RbSe2IO8 (space group C2/m)
functional: r²SCAN
V_zz at the Rb nucleus: 4.33 ×10²¹ V/m²
electric field gradient asymmetry η at the rubidium nucleus: 0.26
magnitude of e²qQ/h at the Rb site: 14.0 MHz
highest nuclear quadrupole resonance frequency of rubidium: 7.07 MHz
V_zz at the Se nucleus: -10.9 ×10²¹ V/m²
electric field gradient asymmetry η at the selenium nucleus: 0.41